[r2SCAN+rVV10] (2×1)-reconstructed Si(100) carrying one F on every dimer atom, etch step (*Si)SiF3 → *SiF + SiF2(g) (SiF2 leaving; once the site has reacted with 2 F2), 1.18 nm² slab cell: zero-point correction to the activation barrier = -0.04 eV, zero-point correction to the reaction energy (to the separated products) = -0.09 eV
[r2SCAN-D4/SMD//B3LYP-D4] Si-Si cleavage step in aqueous OH⁻ etching of the silicon beneath the native oxide (modeled with the Si(OSiH3)3-SiH3 cluster), microsolvated by 3 extra waters, 1 mol/L etchant, associative route (remark: this method missed its lab check; in ωB97M-V/SMD it lies below a neighboring minimum, so is no barrier from that side): Gibbs energy of the third transition state relative to the separated reactants (H transfer, 25 °C) = -21.8 kJ/mol
[r2SCAN+rVV10 with HSE06 band edges] tungstenite (WS2) (space group P63/mmc), vanadium dopant on a W site (remark: a further charge may be stable; this method missed its lab check): highest stable charge = 0.00 e, lowest stable charge = -1 e
[DFT-r2SCAN] β-Si3N4(0001) with OH and NH coverages of 6.0 and 6.0 nm⁻², recoil ejection of OH from the surface, kick along the outward normal to the group OH as a whole, which has 1 O-Si bond to the surface and whose O is outermost, 1.50 nm² cell at 0 K: length of its O-Si bond to the surface (before the kick) = 1.63 Å, O-H bond length within the group (before the kick) = 0.97 Å, total Bader charge of the group (before the kick) = -0.82 e, Bader charge of the kicked O (before the kick) = -1.50 e, mean Bader charge of the Si bonded to it (before the kick) = 3.11 e